DFT results

| Compound | Space group | Theory | Volume [Å³/atom] |
|---|---|---|---|
| ZrTa2O7 | P21/c | r2SCAN+rVV10 | 12 |